Calculations on c-Na3SbS4 with DFT (LDA) yield a bulk elastic modulus of 30 GPa.
With MACE-MPA-0 (machine-learned potential), we obtain for VZrSi4 [P2] a bulk elastic modulus of 164 GPa.
With MACE-MPA-0 (machine-learned potential), we obtain for CrWTaAsP2 [Cm] a bulk elastic modulus of 184 GPa.
With DFT (PBE), we obtain for MoRu2Al [Fm-3m] (on the lattice of NbRu2Al) a bulk elastic modulus of 210 GPa.